Computed values

gas-phase abstraction MoH2(EtCp)2 + H → MoH2(cyclo[C(CH2CH2)CHCHCHCH])(EtCp) + H2; ωB97X-D3(BJ); activation entropy at 298 K and 1 bar (from separated reactants, doublet path): -98.6 J/(mol K); zero-point contribution to the activation enthalpy (from separated reactants, doublet path): -6.9 kJ/mol
pristine Al(111), ordered monolayer of the carboxylic acid C12H24O2 (R-COOH → RCOO* + ½ H2, R = undecyl), coverage 4.15 molecules nm⁻², 2 per surface cell; rev-vdW-DF2 (remark: this kind of calculation missed its lab check; such tilts were far too large); mean tilt of the tails from the surface normal: 42.5 degrees
ruthenium (0001) bearing a complete H adlayer in the fcc positions, C atom (in a molecule with no bond to the surface; bonded to 3 H and C; one of 2 alike) of intact adsorbed SiMe3(NEt2), adsorbate coverage of 0.99 per nm²; RPBE ΔSCF on r²SCAN+rVV10 geometries (remark: not checked against measurements; at best metastable, as a reacted form is lower); core-level C 1s binding-energy shift (relative to C bonded to 3 H and C in gaseous SiMe3(NEt2), after adding the adsorbate-free surface's work function): -1.12 eV
wurtzite ZnS alloyed with Ca at 41.7% of the cation sites, zero external stress, random alloy modelled by one Zn28Ca20S48 SQS; HSE06 hybrid DFT (remark: not checked against measurements); static permittivity perpendicular to c (at fixed strain): 8.95; static permittivity along c (at fixed strain): 11.21; optical permittivity perpendicular to c: 4.38; optical permittivity along c: 4.52
α-cristobalite SiO2(101) with 4.9 × 10¹⁴ Si-CH3 cm⁻², etch step (*O)3Si(CH3) + HCl(g) → (*O)2SiCl(CH3) + *OH (HCl breaking the Si-O back bond), computational cell spanning 1.63 nm² in the surface plane; rev-vdW-DF2//r²SCAN+rVV10 (remark: not checked against measurements); adsorption energy before reaction (negative if bound): -0.32 eV; reaction energy (from the separated reactants to the product): 0.65 eV; reaction energy (from the separated reactants to the product, at the best site found): 0.08 eV
Al adsorbed on free-standing monolayer 1T-SnS2; rev-vdW-DF2 (remark: a shallow level, mostly set by the cell's size; depends on the cell's size; the adatom has sunk in, nearly as a split interstitial; the same atoms are lower as another defect; such values missed their lab check); transition level above valence band (+1/0): 1.08 eV; transition level below conduction band (+1/0): 0.41 eV; transition level relative to the vacuum level (+1/0): -5.87 eV
m-hafnium dioxide, Nb(Hf)-Si(Hf) associate, charge -2, spin 1/2, about C1 symmetry, nucleus: O with 1 Si at 1.70 Å and 2 Hf at 2.11 to 2.15 Å, 4.55 Å from the atom with the most spin; HSE06 hybrid DFT (remark: may be spin-contaminated); isotropic ¹⁷O hyperfine coupling a: 29.7 MHz; axial ¹⁷O hyperfine coupling b (A∥ = a + 2b): 7.76 MHz; quadrupole coupling eQVzz/h of ¹⁷O: 2.51 MHz; field-gradient asymmetry η: 0.75; net spin on the atom (in its Voronoi cell): -0.043 electrons; net s spin on the atom (in its PAW sphere): -0.003 electrons
indium(III) phosphide, Be(In)-O(P) associate, lowest-energy configuration for each charge state; DD-r²SCAN; lowest principal value of the elastic dipole (positive if it expands the crystal) (charge +2, Fermi level at the valence band top): 4.1 eV; middle principal value of the elastic dipole (positive if it expands the crystal) (charge +2, Fermi level at the valence band top): 5.9 eV; highest principal value of the elastic dipole (positive if it expands the crystal) (charge +2, Fermi level at the valence band top): 10.5 eV
amorphous In-Ga-Zn-O (In:Ga:Zn = 2:3:1), In atom (with a share of the trapped electrons; neighbours O at 2.12, 2.14, 2.16 and 2.42 Å; nearest metal Ga at 2.80 Å; 2.63 Å from the defect) at interstitial H (charge -1; as a hydroxyl; nearest metals Zn at 2.4 Å, Zn at 2.5 Å, In at 2.6 Å, Ga at 2.9 Å and Ga at 3.3 Å); r2SCAN meta-GGA (remark: a learned potential made the glass; metals trap two of the electrons, and in HSE06 such forms are almost never as stable as charge +1; includes a lasting rearrangement of the glass); gain of s electrons in the atom's sphere (relative to the same atom without the defect): 0.05
interstitial C near the interface of Al2O3 on 4H-SiC(0001), 0.6 Å into the amorphous Al2O3 from interface 2, the C face, (000-1), of 4H-SiC against Al2O3, bonded to 1 C + 1 O at charge +2, bonded to 1 Al + 1 C + 1 O at charge -4, Fermi level at the VBM of 4H-SiC, against graphite; HSE06 hybrid DFT (remark: one site in one model; includes a wider rearrangement of the stack; not checked against measurements); formation energy (charge 0): -0.18 eV; formation energy (charge -1): 2.81 eV
an O vacancy in amorphous In-Ga-Zn oxide (In:Ga:Zn = 1:4:1), mean over sites; DD-PBE0 + transition-state theory with r²SCAN prefactors (remark: a learned potential made the glass; not checked against measurements; in r2SCAN it would probably ionise first at most sites; a larger cell would probably lower r2SCAN's barrier at most sites); log10 of the lowest-barrier hop's rate per second (charge 0, the vacancy moves, at 100 °C): -13.1; log10 of the lowest-barrier hop's rate per second (charge 0, the vacancy moves, at 250 °C): -5.3; log10 of the lowest-barrier hop's rate per second (charge 0, the vacancy moves, at 400 °C): -1.0
β-gallia [C2/m, No. 12], Mg(Ga)-Mg(Ga) associate, charge +1, spin 3/2, on the Ga site with 6 O at a mean 2.00 Å and the Ga site with 6 O at a mean 2.00 Å, about C1 symmetry, nucleus: O with 2 Ga at 1.91 to 2.10 Å and 1 Mg at 2.14 Å, 3.15 Å from the atom with the most spin; HSE06 hybrid DFT; net p spin on the atom (in its PAW sphere): 0.697 electrons